Computed values

Cu$_{4}$CrFeSi$_{2}$Se$_{8}$ [Amm2, orthorhombic] was studied in MACE-MPA-0 (machine-learned potential), where its G$_{Hill}$ equals 19.14 GPa, its aggregate Young's modulus Y (VRH) equals 52.12 GPa, its Γ-point frequency of the computational cell's topmost phonon branch equals 357.1 cm⁻¹, its formation energy referenced to the I$\bar{4}$2m phases of Cu$_{2}$FeSiSe$_{4}$ and Cu$_{2}$CrSiSe$_{4}$ equals 0.779 meV atom⁻¹, its ν (Hill average) equals 0.361 and its polycrystalline P-wave velocity equals 4.202 km/s.
AlB$_{2}$P$_{2}$Sb [P3m1, trigonal] was studied in PET-OMAD-S (machine-learned potential), where its G$_{Hill}$ equals 61.40 GPa, its aggregate Young's modulus Y (VRH) equals 154.2 GPa, its ν (Hill average) equals 0.256, its polycrystalline P-wave velocity equals 6.930 km/s, its aggregate shear-wave velocity V$_{S}$ equals 3.970 km/s and its Debye temperature Θ$_{D}$ from the average sound velocity equals 515.8 K.
Within PET-OMat-S (machine-learned potential), Mg2Y2Cu [Ibam] is found to have a G$_{Hill}$ of 16.21 GPa, an aggregate Young's modulus Y (VRH) of 43.23 GPa, a ν (Hill average) of 0.334, a polycrystalline P-wave velocity of 4.032 km/s, an aggregate shear-wave velocity V$_{S}$ of 2.015 km/s and a Debye temperature Θ$_{D}$ from the average sound velocity of 232.9 K.
Within MACE-MPA-0 (machine-learned potential), Y$_{4}$Al$_{2}$O [I4/mmm, tetragonal] is found to have a G$_{Hill}$ of 29.15 GPa, an aggregate Young's modulus Y (VRH) of 75.77 GPa, an elastic constant C$_{11}$ of 125.3 GPa, an elastic constant C$_{12}$ of 52.35 GPa, an elastic constant C$_{13}$ of 36.26 GPa and an elastic constant C$_{33}$ of 83.66 GPa.
Within SevenNet-l3i5 (machine-learned potential), IrCo2 [P-6m2] (remark: not the ground state) is found to have a G$_{Hill}$ of 88.26 GPa, an aggregate Young's modulus Y (VRH) of 234.7 GPa, an elastic constant C$_{11}$ of 365.1 GPa, an elastic constant C$_{12}$ of 207.9 GPa, an elastic constant C$_{13}$ of 129.1 GPa and an elastic constant C$_{33}$ of 403.7 GPa.
Cs$_{2}$InBr$_{5}$ [P4/mmm, tetragonal] was studied in PBEsol+D3, where its G$_{Hill}$ equals 6.83 GPa, its aggregate Young's modulus Y (VRH) equals 17.85 GPa, its elastic constant C$_{11}$ equals 29.95 GPa, its elastic constant C$_{12}$ equals 3.06 GPa, its elastic constant C$_{13}$ equals 7.56 GPa and its elastic constant C$_{33}$ equals 48.28 GPa.
Within PET-OMat-S+D3(BJ) (machine-learned potential), SnPtS$_{2}$Se$_{2}$ [C2/m, monoclinic] (remark: doubtful: it relaxed to a cell whose proportions differ from the given one's by over 8%) is found to have a G$_{Hill}$ of 27.94 GPa, an aggregate Young's modulus Y (VRH) of 70.36 GPa and a ν (Hill average) of 0.259.
Sc2GaAlN4 [C2/m] was studied in MACE-MPA-0 (machine-learned potential), where its G$_{Hill}$ equals 117.9 GPa, its aggregate Young's modulus Y (VRH) equals 298.6 GPa, its ν (Hill average) equals 0.266, its polycrystalline P-wave velocity equals 8.681 km/s, its aggregate shear-wave velocity V$_{S}$ equals 4.901 km/s and its Debye temperature Θ$_{D}$ from the average sound velocity equals 747.0 K.
Within SevenNet-0 (machine-learned potential), HfNbO8Ta2 [Pmmm] is found to have a G$_{Hill}$ of 57.44 GPa, an aggregate Young's modulus Y (VRH) of 157.2 GPa, a Γ-point frequency of the computational cell's topmost phonon branch of 580.2 cm⁻¹, a ν (Hill average) of 0.369, a polycrystalline P-wave velocity of 5.683 km/s and an aggregate shear-wave velocity V$_{S}$ of 2.592 km/s.
Zn$_{3}$Cd$_{5}$SeTe$_{7}$ [Pmm2, orthorhombic] was studied in SevenNet-0 (machine-learned potential), where its G$_{Hill}$ equals 11.06 GPa, its aggregate Young's modulus Y (VRH) equals 30.15 GPa, its Γ-point frequency of the computational cell's topmost phonon branch equals 169.1 cm⁻¹, its formation energy referenced to the Pmm2 phases of Zn$_{8}$SeTe$_{7}$ and Cd$_{8}$SeTe$_{7}$ equals 7.057 meV atom⁻¹, its ν (Hill average) equals 0.363 and its polycrystalline P-wave velocity equals 3.067 km/s.
Within PET-OMat-S (machine-learned potential), Sc8Ag4Zn3Cd [Fmm2] is found to have a G$_{Hill}$ of 33.08 GPa, an aggregate Young's modulus Y (VRH) of 86.47 GPa, a Γ-point frequency of the computational cell's topmost phonon branch of 227.5 cm⁻¹, a formation energy referenced to the Pmma phases of Sc$_{2}$AgZn and Sc$_{2}$AgCd of 6.347 meV atom⁻¹, a ν (Hill average) of 0.307 and a polycrystalline P-wave velocity of 4.565 km/s.
MgCd3TeSe3 [R3m] was studied in HSE06 hybrid DFT, where its G$_{Hill}$ equals 15.87 GPa, its aggregate Young's modulus Y (VRH) equals 42.79 GPa, its formation energy referenced to the P$\bar{4}$3m phases of MgCd$_{3}$Te$_{4}$ and MgCd$_{3}$Se$_{4}$ equals 12.51 meV atom⁻¹, its ν (Hill average) equals 0.348, its polycrystalline P-wave velocity equals 3.672 km/s and its aggregate shear-wave velocity V$_{S}$ equals 1.773 km/s.